First-principles data

HSE06 predicts that Cd on Ga's site next to Fe on Ga's site in wurtzite GaN (space group P63mc) (charge 0, spin 2, about C1 symmetry, nucleus: Ga with 4 N at 1.93 to 1.97 Å, 3.19 Å from the atom with the most spin) (remark: the isotropic part lacks core polarization) has an isotropic ⁶⁹Ga hyperfine coupling a of 13.2 MHz and an axial ⁶⁹Ga hyperfine coupling b (A∥ = a + 2b) of 1.34 MHz.